Calculated properties

| Formula | Case | Functional | Remark | Scatter (1σ) of the core-level O 1s binding-energy shift (over 24 sites) [eV] |
|---|---|---|---|---|
| amorphous InGaZnO_x (In/Ga/Zn molar ratio 4/2/3) | O atom (of those within 4 Å) whose 1s level changes most at interstitial H (charge -1) | r²SCAN ΔSCF | not checked against measurements; a learned potential made the glass; some sites include a lasting rearrangement of the glass; most sites probably have a lower form | 0.44 |